Computed values

1. α-cristobalite SiO2(101) with 4.9 single silanols per nm², reaction O-VCl3* + H2O + H2O → O-VCl2(OH)* + HCl + H2O (co-reactant's ligand exchange; following O-H* + VCl4 → O-VCl3* + HCl; the grafted V is bonded to one O and one OH of the surface), 1.63 nm² cell: transition-state theory on HSE06-D3(BJ)//r2SCAN+rVV10 with a ωB97M-V cluster correction (remark: r2SCAN+rVV10 missed its lab check on barriers; the products lie above the transition state) log10 of the rate constant of crossing the barrier in s⁻¹ (from the adsorbed state, 100 °C) 0.4, log10 of the rate constant of crossing the barrier in s⁻¹ (from the adsorbed state, 200 °C) 2.8, log10 of the rate constant of crossing the barrier in s⁻¹ (from the adsorbed state, 300 °C) 4.5, log10 of the rate constant of crossing the barrier in s⁻¹ (from the adsorbed state, 400 °C) 5.6